Computed values

B1 sodium fluoride, K incorporated on the Na sublattice, 1 in 16
functional: GGA-PBEsol
calculated widest band gap in the vicinity of the Fermi level: 6.054 eV
calculated HOMO-LUMO gap: 6.054 eV
measured: undoped NaF (NaCl structure, Fm-3m): band gap 11.6 eV

Ta3TiC3 (space group R3m), (11-20) facet, 4.6 Å film
functional: GGA-PBE
density of electronic states g(E) within roughly 0.2 eV on either side of the Fermi level: 0.672 states/eV per atom